We ran r2SCAN on Sr2Ni3CuGe4 in #115 and found that its average Bader volume per Sr atom is 17.2 Å^3, its average Bader volume per Ni atom is 15.6 Å^3, its average Bader volume per Cu atom is 15.0 Å^3 and its average Bader volume per Ge atom is 19.6 Å^3.
When Ba3MgIn in #63 is calculated with r2SCAN, the average Bader volume per Ba atom is 40.3 Å^3, the average Bader volume per Mg atom is 46.5 Å^3 and the average Bader volume per In atom is 57.6 Å^3.
When ErTaO4 in P2/c is calculated with r2SCAN, the average Bader volume per Er atom is 12.1 Å^3, the average Bader volume per Ta atom is 9.3 Å^3 and the average Bader volume per O atom is 12.6 Å^3.
We ran r2SCAN on Ba6AgZn5 in Cmmm and found that its average Bader volume per Ba atom is 31.2 Å^3, its average Bader volume per Ag atom is 38.7 Å^3 and its average Bader volume per Zn atom is 36.4 Å^3.
We ran r2SCAN+rVV10 on magnesium nitrate in #164 and found that its average Bader volume per Mg atom is 4.6 Å^3, its average Bader volume per N atom is 5.9 Å^3 and its average Bader volume per O atom is 15.0 Å^3.
When InCrF4 in #12 is calculated with r2SCAN+U+rVV10, the average Bader volume per In atom is 29.9 Å^3, the average Bader volume per Cr atom is 7.6 Å^3 and the average Bader volume per F atom is 14.5 Å^3.
When CsRbCo2Cl6 in #15 is calculated with r2SCAN+U+rVV10, the average Bader volume per Cs atom is 39.6 Å^3, the average Bader volume per Rb atom is 27.5 Å^3, the average Bader volume per Co atom is 13.1 Å^3 and the average Bader volume per Cl atom is 34.3 Å^3.
When Cu3Ti2Nb2O12 in C2/m is calculated with r2SCAN+U, the average Bader volume per Cu atom is 9.3 Å^3, the average Bader volume per Ti atom is 6.9 Å^3, the average Bader volume per Nb atom is 8.8 Å^3 and the average Bader volume per O atom is 12.1 Å^3.
When nickel aluminate in #8 is calculated with r2SCAN+U, the average Bader volume per Ni atom is 8.7 Å^3, the average Bader volume per Al atom is 3.4 Å^3 and the average Bader volume per O atom is 12.5 Å^3.
When BaIrSi2 in #166 is calculated with r2SCAN, the average Bader volume per Ba atom is 27.1 Å^3, the average Bader volume per Ir atom is 26.8 Å^3 and the average Bader volume per Si atom is 16.6 Å^3.
When Sr2Pd in #12 is calculated with r2SCAN+rVV10, the average Bader volume per Sr atom is 31.8 Å^3 and the average Bader volume per Pd atom is 43.4 Å^3.
When TiRh2Cu in #59 is calculated with r2SCAN, the average Bader volume per Ti atom is 8.9 Å^3, the average Bader volume per Rh atom is 17.0 Å^3 and the average Bader volume per Cu atom is 11.2 Å^3.